Calculated properties

1. cesium hexachlorocerate(IV) in P-3m1, trigonal: r2SCAN bulk modulus K 14 GPa